DFT results

We ran DFT-r2SCAN on V2Mn (space group I4/mmm) and found that its crystal density is 7.04 g/cm^3, its E_compound − E_competing phases is 13 meV atom⁻¹, its cohesive energy is 4.33 eV/atom and its N(EF) is 0.49 per eV per atom.
When GdPb₈Ge (space group Cmcm) is calculated with DFT-r2SCAN, the crystal density is 10.61 g/cm^3, the E_compound − E_competing phases is 34 meV atom⁻¹, the cohesive energy is 3.19 eV/atom and the N(EF) is 0.51 per eV per atom.
We ran DFT-r2SCAN on BaCaCuMnO5 (space group P4/nmm) and found that its crystal density is 5.62 g/cm^3 and its cohesive energy is 5.10 eV/atom.
We ran DFT-r2SCAN on LiLaMgAu (space group F4̄3m) and found that its crystal density is 6.68 g/cm^3, its E_compound − E_competing phases is 83 meV atom⁻¹, its cohesive energy is 3.11 eV/atom and its N(EF) is 0.71 per eV per atom.
When Cu₂NiSn₃S₈ (space group R3̄m) is calculated with DFT-r2SCAN, the crystal density is 4.83 g/cm^3, the E_compound − E_competing phases is -33 meV atom⁻¹ and the cohesive energy is 3.78 eV/atom. As measured, Cu2NiSn3S8 (cubic, Fd-3m) has a density of 4.85 g/cm³ (X-ray density).
When GaSe (gallium(II) selenide) (space group P6₃mc) is calculated with DFT-PBE, the crystal density is 4.30 g/cm^3, the E_compound − E_competing phases is -92 meV atom⁻¹ and the cohesive energy is 3.22 eV/atom. Measurements on GaSe (hexagonal, layered) find a density of 5.03 g/cm³.
We ran r2SCAN+U on Sr₂FeWO₆ (strontium iron tungstate) (space group I4) and found that its crystal density is 6.74 g/cm^3 and its E_compound − E_competing phases is 44 meV atom⁻¹.
When ThTl₂PbPo₄ (space group P2/m) is calculated with r2SCAN+rVV10, the crystal density is 9.15 g/cm^3, the E_compound − E_competing phases is 5 meV atom⁻¹ and the cohesive energy is 3.60 eV/atom.
When Pt₂InAl₂ (space group P6₃/mmc) is calculated with DFT-r2SCAN, the crystal density is 10.07 g/cm^3, the cohesive energy is 5.03 eV/atom and the N(EF) is 0.354 per eV per atom.
When LiCuMnF₆ (space group P4₂nm) is calculated with DFT-r2SCAN, the crystal density is 3.91 g/cm^3, the E_compound − E_competing phases is 19 meV atom⁻¹ and the cohesive energy is 4.13 eV/atom.
We ran r2SCAN+D4 on SbBrO₂F₆ (space group P2/c) and found that its crystal density is 3.87 g/cm^3 and its E_compound − E_competing phases is 54 meV atom⁻¹.
When Mn₂ZnGe (space group I4/mmm) is calculated with DFT-r2SCAN, the crystal density is 7.32 g/cm^3, the cohesive energy is 3.08 eV/atom and the N(EF) is 0.36 per eV per atom.
When K₂Hg₃O₄ (space group C2/m) is calculated with DFT-r2SCAN, the crystal density is 6.42 g/cm^3, the E_compound − E_competing phases is 58 meV atom⁻¹ and the cohesive energy is 2.39 eV/atom.
When PaBiSb (space group P4/nmm) is calculated with r2SCAN+rVV10, the crystal density is 11.05 g/cm^3, the E_compound − E_competing phases is 18 meV atom⁻¹, the cohesive energy is 4.53 eV/atom and the N(EF) is 0.75 per eV per atom.
When Sc₂Ir₅Si₂B (space group P4/mbm) is calculated with DFT-r2SCAN, the crystal density is 12.95 g/cm^3, the E_compound − E_competing phases is 312 meV atom⁻¹, the cohesive energy is 6.59 eV/atom and the N(EF) is 0.21 per eV per atom.
We ran r2SCAN+U on CsFe2F5 (space group I4/mmm) and found that its crystal density is 3.64 g/cm^3 and its E_compound − E_competing phases is 211 meV atom⁻¹.
We ran DFT-r2SCAN on Lu₆O₇S₂ (space group R3̄) and found that its crystal density is 9.33 g/cm^3 and its cohesive energy is 6.96 eV/atom.
We ran DFT-r2SCAN on SrNb₂O₆ (strontium metaniobate) (space group P3̄1m) and found that its crystal density is 4.73 g/cm^3 and its cohesive energy is 6.62 eV/atom. Measurements on SrNb2O6 (monoclinic, P21/c) find a density of 5.11 g/cm³ (298 K).
We ran DFT-r2SCAN on Li2La3O(BO3)3 (space group Cm) and found that its crystal density is 4.41 g/cm^3, its E_compound − E_competing phases is 89 meV atom⁻¹ and its cohesive energy is 6.49 eV/atom.
When ReGaSi (space group P4/nmm) is calculated with DFT-r2SCAN, the crystal density is 11.56 g/cm^3, the E_compound − E_competing phases is -47 meV atom⁻¹ and the cohesive energy is 5.34 eV/atom.
We ran DFT-r2SCAN on Li3Ni4MnO8 (space group P-1) and found that its crystal density is 5.28 g/cm^3, its E_compound − E_competing phases is 11 meV atom⁻¹ and its cohesive energy is 4.74 eV/atom.
We ran DFT-r2SCAN on Ni3In2 (space group Pnma) and found that its crystal density is 9.05 g/cm^3, its E_compound − E_competing phases is 42 meV atom⁻¹, its cohesive energy is 3.89 eV/atom and its N(EF) is 0.44 per eV per atom.
We ran DFT-r2SCAN on La2Co2O5 (space group Pmc21) and found that its crystal density is 6.44 g/cm^3, its E_compound − E_competing phases is 65 meV atom⁻¹ and its cohesive energy is 6.01 eV/atom.
We ran DFT-r2SCAN on AgScTe₂ (space group R3̄m) and found that its crystal density is 6.30 g/cm^3, its E_compound − E_competing phases is 63 meV atom⁻¹ and its cohesive energy is 3.73 eV/atom.
We ran r2SCAN+rVV10 on NaAuSe (space group Cmcm) (no spin) and found that its crystal density is 6.91 g/cm^3 and its cohesive energy is 3.22 eV/atom.
We ran r2SCAN+U+rVV10 on RbMnO₂ (space group Cmcm) and found that its crystal density is 5.13 g/cm^3 and its E_compound − E_competing phases is 72 meV atom⁻¹.
When CaMnGe (space group P6̄2m) is calculated with DFT-r2SCAN, the crystal density is 4.42 g/cm^3, the E_compound − E_competing phases is 101 meV atom⁻¹, the cohesive energy is 3.58 eV/atom and the N(EF) is 0.07 per eV per atom.
When CeCoGa (space group C2/m) is calculated with DFT-r2SCAN, the crystal density is 8.20 g/cm^3, the cohesive energy is 4.37 eV/atom and the N(EF) is 0.64 per eV per atom.
We ran DFT-r2SCAN on IrS₂ (iridium(IV) sulfide) (space group Fd3̄m) and found that its crystal density is 7.21 g/cm^3, its E_compound − E_competing phases is 211 meV atom⁻¹, its cohesive energy is 4.65 eV/atom and its N(EF) is 1.22 per eV per atom. In experiments on IrS2 (Pnma), the density is 8.43 g/cm³ (298 K) and the cohesive energy is 4.77 eV per atom.
We ran DFT-PBE on zircon-type samarium chromate(V) and found that its crystal density is 5.19 g/cm^3, its E_compound − E_competing phases is -47 meV atom⁻¹ and its N(EF) is 0.82 per eV per atom.
When FeAl₃ (iron trialuminide) (space group P6₃/mmc) is calculated with DFT-PBEsol, the crystal density is 4.08 g/cm^3 and the N(EF) is 0.40 per eV per atom. In experiments on FeAl3 (C2/m), the density is 3.896 g/cm³.
When Ge (germanium) (space group P4₃2₁2) is calculated with DFT-r2SCAN, the crystal density is 5.77 g/cm^3, the E_compound − E_competing phases is 177 meV atom⁻¹ and the cohesive energy is 3.70 eV/atom. Experiment gives it a density of 5880 kg/m³ (γ, tP12, metastable, decompressed from high pressure). Experiment gives Ge (Fd-3m) a cohesive energy of 372 kJ/mol (bulk heat of sublimation).